* Ba-Ca-Bi compound BaCa<sub>2</sub>Bi<sub>2</sub> (space group P-3m1): GGA-PBEsol (remark: doubtful: the cell and its end members may not have kept one structure) enthalpy of mixing ΔH<sub>mix</sub> from the P-3m1 end members Ba<sub>3</sub>Bi<sub>2</sub> and Ca<sub>3</sub>Bi<sub>2</sub> -41.7 meV per atom